| formula | symmetry | functional | result |
|---|---|---|---|
| PbC2O4 | C2/c | r2SCAN+rVV10 | energy gain upon hole self-trapping 0.668 eV; STH level depth 2.32 eV |
| lead thulium sulfide (PbTm2S4) | Pnma | DFT (r2SCAN) | E_form -1.9 eV atom⁻¹ |
| Sb3AsTe6(0001) surface | R3m | band alignment in G0W0 (on r2SCAN's bands) | G₀W₀ ionisation potential (IP) 5.15 eV; depth of the G0W0 conduction band minimum below the vacuum level at the most stable surface 4.74 eV |
| barium hafnium selenide (BaHf4Se8) | R-3m | r2SCAN+rVV10 | rigidity modulus 25 GPa; E 61 GPa |